Computed values

Q: What does DFT (r2SCAN) give for germanium-doped ZrO2, monoclinic P21/c polymorph, 6.25% cation-site doping (epitaxially strained to the (111) plane of the polar phase at -2% biaxial strain, in its own lowest-energy orientation, single Zr30Ge2O64 SQS) (remark: not checked against measurements; the monoclinic phase is strongly distorted)?
A: The shortest cell edge in the pseudocubic setting is 5.068 angstrom, the middle pseudocubic lattice parameter is 5.166 angstrom and the longest cell edge in the pseudocubic setting is 5.382 angstrom.

Task: estimate the DFT (r2SCAN) result for monoclinic HfO2, space group P21/c, doped with gadolinium (6.25% of cation sites) and containing 1.56% compensating oxygen vacancies (zero pressure, one Hf30Gd2O63 SQS) (remark: not checked against measurements).
Answer: shortest cell edge in the pseudocubic setting 5.155 angstrom, middle pseudocubic lattice parameter 5.194 angstrom and longest cell edge in the pseudocubic setting 5.326 angstrom

Task: estimate the DFT (r2SCAN) result for tetragonal (P42/nmc) Hf0.5Zr0.5O2 with Ge on 6.25% of the cation sites (clamped to the polar phase's (001) plane at +1% biaxial strain, in its own lowest orientation, one quasi-random Hf15Zr15Ge2O64 cell) (remark: not checked against measurements; the tetragonal cell is distorted, and is tetragonal only on average).
Answer: shortest cell edge in the pseudocubic setting 5.055 angstrom, middle pseudocubic lattice parameter 5.079 angstrom and longest cell edge in the pseudocubic setting 5.355 angstrom

Task: estimate the DFT (r2SCAN) result for tetragonal Hf0.5Zr0.5O2 (P42/nmc) whose cation sites are 6.25% Al and 6.25% Ga and whose O sites are 3.12% vacant for charge compensation (zero pressure, one Hf14Zr14Al2Ga2O62 SQS) (remark: not checked against measurements; the tetragonal cell is distorted, and is tetragonal only on average).
Answer: shortest cell edge in the pseudocubic setting 5.044 angstrom, middle pseudocubic lattice parameter 5.091 angstrom and longest cell edge in the pseudocubic setting 5.232 angstrom

Q: What does DFT (r2SCAN) give for monoclinic ZrO2, space group P21/c, doped with erbium (6.25% of cation sites) and containing 1.56% compensating oxygen vacancies (epitaxially strained to the (001) plane of the polar phase at +2% biaxial strain, in its own lowest-energy orientation, single Zr30Er2O63 SQS) (remark: not checked against measurements)?
A: The shortest cell edge in the pseudocubic setting is 5.188 angstrom, the middle pseudocubic lattice parameter is 5.191 angstrom and the longest cell edge in the pseudocubic setting is 5.400 angstrom.

Q: What does r2SCAN+rVV10 give for monoclinic (P21/c) ZrO2 with Sr on 3.12% of the cation sites and compensating vacancies on 1.56% of the O sites (clamped to the polar phase's (111) plane at +2% biaxial strain, in its own lowest orientation, one quasi-random Zr31SrO63 cell) (remark: not checked against measurements)?
A: The shortest cell edge in the pseudocubic setting is 4.986 angstrom, the middle pseudocubic lattice parameter is 5.151 angstrom and the longest cell edge in the pseudocubic setting is 5.349 angstrom.

Task: estimate the DFT (r2SCAN) result for orthorhombic antipolar ZrO2 (space group No. 61, Pbca) containing calcium on 3.12% of its cation sites and charge-balancing oxygen vacancies on 1.56% of its O sites (zero pressure, one Zr31CaO63 SQS) (remark: not checked against measurements).
Answer: shortest cell edge in the pseudocubic setting 5.050 angstrom, middle pseudocubic lattice parameter 5.120 angstrom and longest cell edge in the pseudocubic setting 5.274 angstrom

Q: What does DFT (r2SCAN) give for t-Hf0.5Zr0.5O2:Sc (P42/nmc) with 6.25% Sc on the cation sublattice and 1.56% charge-compensating V_O on the O sublattice (epitaxially strained to the (111) plane of the polar phase at -1% biaxial strain, in its own lowest-energy orientation, single Hf15Zr15Sc2O63 SQS) (remark: not checked against measurements)?
A: The shortest cell edge in the pseudocubic setting is 5.075 angstrom, the middle pseudocubic lattice parameter is 5.078 angstrom and the longest cell edge in the pseudocubic setting is 5.187 angstrom.